Calculated properties

According to TPSS, VSn3S4Te4 (P3m1) (remark: doubtful: it includes the strain energy of another functional's geometry) has a ΔH_f of -0.3 eV/atom.